According to PBEsol, intermetallic Be2Hf (P6/mmm) (+2.25% uniaxial strain along [11-20]) (remark: without LO-TO splitting) has an ω_max(Γ) of 625 cm^-1.
At the PET-OMat-S (machine-learned potential) level, intermetallic Ag3Cu3Sn2 (Pmmm) (remark: without LO-TO splitting) shows an ω_max(Γ) of 158 cm^-1.
According to EAM (force field), intermetallic Ni2AuAl5 (P2) (remark: without LO-TO splitting) has an ω_max(Γ) of 311 cm^-1.
At the MACE-MPA-0 (machine-learned potential) level, Ta6W5Co (Immm) (remark: without LO-TO splitting) shows an ω_max(Γ) of 192 cm^-1.
According to MACE-MPA-0 (machine-learned potential), intermetallic Nb2FeNi9 (P4/mmm) (remark: without LO-TO splitting) has an ω_max(Γ) of 252 cm^-1.
At the PBEsol level, the calcium lead oxide Ca2PbO3 (P-3m1) (remark: without LO-TO splitting) shows an ω_max(Γ) of 471 cm^-1.
According to HSE12, intermetallic VNi (Pm-3m) (remark: without LO-TO splitting) has an ω_max(Γ) of 277 cm^-1.
According to MACE-MPA-0 (machine-learned potential), Cd2Zn2S3Se (Pmm2) (remark: without LO-TO splitting) has an ω_max(Γ) of 281 cm^-1.
According to PBEsol, ordered Ti0.5Hf0.5Mn2 (P-3m1) (remark: without LO-TO splitting) has an ω_max(Γ) of 345 cm^-1.
According to PET-MAD-S 1.6 (machine-learned potential), CaAgGa3 (I-4m2) (remark: without LO-TO splitting) has an ω_max(Γ) of 238 cm^-1.
According to PET-MAD-S 1.6 (machine-learned potential), Zr2Hf2CN3 (R-3m) (remark: without LO-TO splitting) has an ω_max(Γ) of 557 cm^-1.
At the PBEsol level, InBPAs (Pmn21) (remark: without LO-TO splitting) shows an ω_max(Γ) of 683 cm^-1.
At the r2SCAN level, the rubidium magnesium gold telluride RbMgAuTe2 (I-4m2) (remark: without LO-TO splitting) shows an ω_max(Γ) of 252 cm^-1.
According to PET-OMat-S (machine-learned potential), SbCuTe2 (P21/m) (remark: without LO-TO splitting) has an ω_max(Γ) of 168 cm^-1.
According to EAM (force field), WCu4 (R-3m) (remark: without LO-TO splitting) has an ω_max(Γ) of 244 cm^-1.
At the PET-OMat-S (machine-learned potential) level, Zn3HgSe3Te (P3m1) (remark: without LO-TO splitting) shows an ω_max(Γ) of 209 cm^-1.
At the MACE-MPA-0 (machine-learned potential) level, the yttrium scandium indium nitride YSc4InN6 (P3m1) (remark: without LO-TO splitting) shows an ω_max(Γ) of 600 cm^-1.
According to PET-OMat-S (machine-learned potential), the calcium chromium manganese phosphide CaCrMnP2 (I-4m2) (remark: without LO-TO splitting) has an ω_max(Γ) of 393 cm^-1.
According to MACE-MPA-0 (machine-learned potential), TiTaFeRh (F-43m) (remark: without LO-TO splitting) has an ω_max(Γ) of 217 cm^-1.
According to MACE-MPA-0 (machine-learned potential), the lead tantalum oxide Pb2Ta2O7 (C2/m) (remark: doubtful: it relaxed to a cell whose proportions differ from the given one's by over 8%; without LO-TO splitting) has an ω_max(Γ) of 807 cm^-1.
According to MACE-MPA-0 (machine-learned potential), InCd2SbO6 (R3) (remark: without LO-TO splitting) has an ω_max(Γ) of 661 cm^-1.
At the PBEsol level, RbScTe2 (P63/mmc) (remark: without LO-TO splitting) shows an ω_max(Γ) of 243 cm^-1.
According to SevenNet-0 (machine-learned potential), the scandium platinum aluminum silicide Sc2PtAl4Si2 (I4/mmm) (remark: without LO-TO splitting) has an ω_max(Γ) of 348 cm^-1.
According to rev-vdW-DF2, ScSeCl (Pmmn) (remark: without LO-TO splitting) has an ω_max(Γ) of 315 cm^-1.
At the MACE-MPA-0 (machine-learned potential) level, intermetallic Sr2NiPd (P63/mmc) (remark: without LO-TO splitting) shows an ω_max(Γ) of 183 cm^-1.
According to GFN1-xTB (tight binding), SnPb3Se3Te (Amm2) (remark: without LO-TO splitting) has an ω_max(Γ) of 184 cm^-1.
According to SevenNet-0 (machine-learned potential), Pb2AlBiO6 (I4/m) (remark: without LO-TO splitting) has an ω_max(Γ) of 668 cm^-1.
According to r2SCAN, the cesium palladium oxide Cs2PdO2 (Immm) (remark: without LO-TO splitting) has an ω_max(Γ) of 481 cm^-1.
At the PBEsol level, intermetallic In2Cu2Sn3 (I4/mmm) (remark: without LO-TO splitting) shows an ω_max(Γ) of 128 cm^-1.
At the SevenNet-0 (machine-learned potential) level, the beryllium sodium fluoride BeNa2F4 (I-42m) (remark: without LO-TO splitting) shows an ω_max(Γ) of 776 cm^-1.
According to PBEsol, T1-phase NbNaO3 (Cmcm) (remark: without LO-TO splitting) has an ω_max(Γ) of 902 cm^-1.
At the PET-OMAD-S+D3(BJ) (machine-learned potential) level, C16H6N4O4 (P21) (at 1.5 GPa) (remark: without LO-TO splitting) shows an ω_max(Γ) of 3191 cm^-1.